Simulation summary

Formula  Symmetry  Method  Average distance from the Hf site to its 12 nearest neighbors [Å]
Hf3RhCo4Ir4  P2/m  DFT (r2SCAN)  2.745